Calculated properties

r2SCAN on HSE06 geometries run on wurtzite gallium nitride [P6₃mc, hexagonal], substitutional scandium on the gallium site complexed with substitutional manganese on the gallium site (Sc_Ga–Mn_Ga), charge 0, spin 2, about Cs symmetry, nucleus: Ga with 4 N at 1.92 to 1.95 Å, 3.22 Å from the atom with the most spin, mean of 2 alike finished: ⁶⁹Ga quadrupole coupling constant = 2.99 MHz, Voronoi spin population of the atom = 0.014 electrons